Q: What does PBE0-D3(BJ)/SMD//B3LYP-D4 give for the aqueous-phase oxidation of the germanium–silicon bond in Ge(SiH3)(OH)2-SiH3 (a model cluster for SiGe) using H2O2 as the oxidant along with NH3 (3 extra explicit H2O, preassociated etchant at 1 mol/L, multistep oxidation) (remark: this method missed its lab check; the change with temperature is unreliable; ωB97M-V's barriers for Ge and SiGe are far above those from measured etch rates)?
A: The log10 k (Eyring, per bond, k in s⁻¹, 80 °C, 1 M preassociated etchant) is 0.8.

Q: What does r²SCAN-D4/SMD//B3LYP-D4 give for the aqueous cleavage of the Si-O bond of Si(C3H7)(OH)2-OSiH3 (a cluster model of a low-k film or a silane's monolayer) by F⁻ (microsolvated by 3 extra waters, 1 mol/L etchant, associative route) (remark: this method missed its lab check; the change with temperature is unreliable)?
A: The common logarithm of the transition-state theory (TST) rate per bond per second in 1 molar etchant at 80 °C is 2.2.

Q: What does r²SCAN-D4/SMD//B3LYP-D4 give for the aqueous oxidation of the Si-Ge bond of SiH2(GeH3)-GeH3 (a cluster model of SiGe) by peracetic acid with HF (3 additional explicit water molecules, 1 M preassociated etchant, single-step oxidation) (remark: this method missed its lab check; the change with temperature is unreliable; ωB97M-V's barriers for Ge and SiGe are far above those from measured etch rates)?
A: The log10 k (Eyring, per bond, k in s⁻¹, 80 °C, 1 M preassociated etchant) is -0.7.

Q: What does PBE0-D3(BJ)/SMD//B3LYP-D4 give for H3O⁺ attack on Si(OH)3-SiH3 (a molecular model of silicon) in water with hydrolysis of the Si–Si bond (microsolvated by 3 extra waters, 1 mol/L etchant, associative route) (remark: this method missed its lab check; the change with temperature is unreliable; probably too high, as the hydronium must stay beside the bond)?
A: The common logarithm of the transition-state theory (TST) rate per bond per second in 1 molar etchant at 80 °C is -9.2 and the common logarithm of the transition-state theory (TST) rate per bond per second in 1 molar etchant at 160 °C is -7.0.

Task: estimate the ωB97M-V/C-PCM//B3LYP-D4 result for the reaction of aqueous HF with Ge(SiH3)3-H (a cluster model of SiGe) that breaks the Ge-H bond (microsolvated by 3 additional H2O, c(etchant) = 1 mol/L, direct path without an adduct) (remark: this method missed its lab check; the change with temperature is unreliable; ωB97M-V's barriers for Ge and SiGe are far above those from measured etch rates).
Answer: common logarithm of the transition-state theory (TST) rate per bond per second in 1 molar etchant at 80 °C -13.0

Task: estimate the LC-ωPBE-D3(BJ)/SMD//B3LYP-D4 result for splitting of SiF3–CH3 (a cluster mimicking low-k organosilica) at the Si–C bond by HF under aqueous conditions (no further explicit waters, etchant at 1 mol/L, direct path with no adduct) (remark: this method missed its lab check; the change with temperature is unreliable).
Answer: common logarithm of the transition-state theory (TST) rate per bond per second in 1 molar etchant at 80 °C -12.6

Q: What does r²SCAN-D4/SMD//B3LYP-D4 give for H2F3⁻-mediated Si–O bond scission in the SiO2 model cluster Si(OH)3-OSiH3 in water (microsolvated by 3 extra waters, 1 mol/L etchant, associative route) (remark: this method missed its lab check; the change with temperature is unreliable)?
A: The common logarithm of the transition-state theory (TST) rate per bond per second in 1 molar etchant at 80 °C is 4.6.

Q: What does r²SCAN-D4/SMD//B3LYP-D4 give for aqueous-phase scission of the silicon–nitrogen bond in Si(OH)3-NHBH2 (a molecular model for SiBN) by the F⁻ ion (microsolvated by 3 extra waters, 1 mol/L etchant, associative route) (remark: this method missed its lab check; the change with temperature is unreliable; ωB97M-V's Si-N barriers are far below those from measured etch rates)?
A: The common logarithm of the transition-state theory (TST) rate per bond per second in 1 molar etchant at 80 °C is -1.3.

Task: estimate the LC-ωPBE-D3(BJ)/SMD//B3LYP-D4 result for the wet-etch step in which H3PO4 in water breaks the Si-O bond of the SiO2 cluster model Si(OSiH3)F2-OSiH3 (microsolvated by 3 extra waters, 1 mol/L etchant, associative route) (remark: this method missed its lab check; the change with temperature is unreliable).
Answer: common logarithm of the transition-state theory (TST) rate per bond per second in 1 molar etchant at 80 °C 2.0 and common logarithm of the transition-state theory (TST) rate per bond per second in 1 molar etchant at 160 °C 2.0

Task: estimate the LC-ωPBE-D3(BJ)/SMD//B3LYP-D4 result for the aqueous cleavage of the Si-O bond of Si(OH)2-O in the ring Si(OH)2O(SiH2O)3 (a cluster model of SiO2) by HF (microsolvated by 3 extra waters, 1 mol/L etchant, associative route) (remark: this method missed its lab check; the change with temperature is unreliable).
Answer: common logarithm of the transition-state theory (TST) rate per bond per second in 1 molar etchant at 80 °C 2.7

Q: What does r²SCAN-D4/SMD//B3LYP-D4 give for the wet-etch step in which HCl in water breaks the Si-O bond of the SiO2 cluster model Si(OSiH3)2F-OSiH3 (associative reaction path, 1 M etchant as a preformed complex, 3 added explicit waters) (remark: this method missed its lab check; the change with temperature is unreliable)?
A: The log10 k (Eyring, per bond, k in s⁻¹, 80 °C, 1 M preassociated etchant) is -3.2.

Q: What does r²SCAN-D4/SMD//B3LYP-D4 give for the cleavage of the Si–Si bond in the Si cluster model Si(SiH3)2(OH)-SiH3 by HF in water (microsolvated by 4 extra waters, 1 mol/L etchant, associative route) (remark: this method missed its lab check; the change with temperature is unreliable)?
A: The common logarithm of the transition-state theory (TST) rate per bond per second in 1 molar etchant at 80 °C is -2.2.

Task: estimate the LC-ωPBE-D3(BJ)/SMD//B3LYP-D4 result for the aqueous cleavage of the Sn-O bond of Sn(OH)2F-OSn(OH)3 (a cluster model of SnO2) by water (3 further explicit waters, in pure water, hydrolysis) (remark: this method missed its lab check; the change with temperature is unreliable; the metal has fewer neighbors than in many solids, so may react far more easily than its film; the metal may hold too few waters; ωB97M-V's barriers on metals are below measured ones; forms with a further bridge, which can be much lower, were left out).
Answer: log₁₀(k_TST/s⁻¹) per bond (pure H₂O, 80 °C) 6.3 and log₁₀(k_TST/s⁻¹) per bond (pure H₂O, 160 °C) 7.5

Task: estimate the PBE0-D3(BJ)/SMD//B3LYP-D4 result for the attack by the O atom of aqueous NH2OH on SnO2 (modeled by the Sn(OH)3-OSn(OH)3 cluster) with rupture of the Sn–O bond (microsolvated by 3 extra waters, 1 mol/L etchant, metal binds the entering ligand first) (remark: this method missed its lab check; the change with temperature is unreliable; the metal has fewer neighbors than in many solids, so may react far more easily than its film; the metal may hold too few waters; ωB97M-V's barriers on metals are below measured ones; forms with a further bridge, which can be much lower, were left out).
Answer: common logarithm of the transition-state theory (TST) rate per bond per second in 1 molar etchant at 80 °C 6.0

Q: What does DLPNO-CCSD(T)/CBS//B3LYP-D4 plus ωB97M-V/SMD solvation give for Si–F bond cleavage in Si(OH)2F-F by OH⁻ in aqueous solution (microsolvated by 3 extra waters, 1 mol/L etchant, associative route) (remark: this method missed its lab check; the change with temperature is unreliable)?
A: The common logarithm of the transition-state theory (TST) rate per bond per second in 1 molar etchant at 80 °C is 4.0.

Q: What does PBE0-D3(BJ)/SMD//B3LYP-D4 give for the aqueous oxidation of the Si-Si bond of SiH-Si at a corner of a ten-atom cage cut from silicon and capped with H, as on a (111) face (a cluster model of silicon) by H2O2 (3 further explicit waters, etchant at 1 mol/L, one-step oxidation) (remark: this method missed its lab check; the change with temperature is unreliable)?
A: The common logarithm of the transition-state theory (TST) rate per bond per second in 1 molar etchant at 80 °C is -6.3.

Task: estimate the LC-ωPBE-D3(BJ)/SMD//B3LYP-D4 result for the reaction of OH⁻ with the SiGe oxide model cluster GeF3-OSiH3 in water that breaks the Ge–O bond (microsolvated by 3 extra waters, 1 mol/L etchant, associative route) (remark: this method missed its lab check; the change with temperature is unreliable; rough, as its top isn't a saddle).
Answer: common logarithm of the transition-state theory (TST) rate per bond per second in 1 molar etchant at 80 °C 5.2

Task: estimate the PBE0-D3(BJ)/SMD//B3LYP-D4 result for HF2⁻-mediated Ge–Si bond scission in the SiGe model cluster GeH(SiH3)2-SiH3 in water (microsolvated by 3 additional H2O, c(etchant) = 1 mol/L, direct path without an adduct) (remark: this method missed its lab check; the change with temperature is unreliable; ωB97M-V's barriers for Ge and SiGe are far above those from measured etch rates).
Answer: common logarithm of the transition-state theory (TST) rate per bond per second in 1 molar etchant at 80 °C -14.4

Task: estimate the PBE0-D3(BJ)/SMD//B3LYP-D4 result for the aqueous cleavage of the Si-O bond of Si(OSiH3)(OH)2-OSiH3 (a cluster model of SiO2) by water (helped by H2PO4⁻) (3 further explicit waters, etchant at 1 mol/L, associative path) (remark: this method missed its lab check; the change with temperature is unreliable).
Answer: common logarithm of the transition-state theory (TST) rate per bond per second in 1 molar etchant at 80 °C 2.3 and common logarithm of the transition-state theory (TST) rate per bond per second in 1 molar etchant at 160 °C 2.3

Task: estimate the PBE0-D3(BJ)/SMD//B3LYP-D4 result for the aqueous oxidation of the Si-Si bond of Si(OSiH3)2(SiH3)-SiH3 (a cluster model of silicon under its native oxide) by peracetic acid (with 3 extra water molecules treated explicitly, 1 mol L⁻¹ etchant, oxidation via a multistep mechanism) (remark: this method missed its lab check; the change with temperature is unreliable).
Answer: common logarithm of the transition-state theory (TST) rate per bond per second in 1 molar etchant at 80 °C -1.0

Task: estimate the LC-ωPBE-D3(BJ)/SMD//B3LYP-D4 result for the cleavage of the Si–N bond of the silicon nitride cluster model Si(NH2)2(OH)-NHSiH3 by NH3 in aqueous solution (microsolvated by 3 extra waters, 1 mol/L etchant, associative route) (remark: this method missed its lab check; the change with temperature is unreliable; ωB97M-V's Si-N barriers are far below those from measured etch rates).
Answer: common logarithm of the transition-state theory (TST) rate per bond per second in 1 molar etchant at 80 °C -1.5

Q: What does r²SCAN-D4/SMD//B3LYP-D4 give for the scission of the Si-N bond of Si(NH2)2(OH)-NHSiH3 (a Si3N4 model cluster) by OH⁻ in aqueous solution (microsolvated by 3 extra waters, 1 mol/L etchant, associative route) (remark: this method missed its lab check; the change with temperature is unreliable; ωB97M-V's Si-N barriers are far below those from measured etch rates)?
A: The common logarithm of the transition-state theory (TST) rate per bond per second in 1 molar etchant at 80 °C is 3.7.

Q: What does ωB97M-V/C-PCM//B3LYP-D4 give for the aqueous cleavage of the Si-N bond of Si(NHSiH3)(NH2)2-NH2 (a cluster model of silicon nitride) by water (helped by H3PO4) (3 further explicit waters, etchant at 1 mol/L, associative path) (remark: this method missed its lab check; the change with temperature is unreliable; ωB97M-V's Si-N barriers are far below those from measured etch rates)?
A: The common logarithm of the transition-state theory (TST) rate per bond per second in 1 molar etchant at 80 °C is 8.0 and the common logarithm of the transition-state theory (TST) rate per bond per second in 1 molar etchant at 160 °C is 7.0.

Task: estimate the LC-ωPBE-D3(BJ)/SMD//B3LYP-D4 result for the cleavage of the Si–N bond of the silicon nitride cluster model SiF3-NHSiH3 by HCl in aqueous solution (associative reaction path, 1 M etchant as a preformed complex, 3 added explicit waters) (remark: this method missed its lab check; the change with temperature is unreliable; ωB97M-V's Si-N barriers are far below those from measured etch rates).
Answer: log10 k (Eyring, per bond, k in s⁻¹, 80 °C, 1 M preassociated etchant) 2.2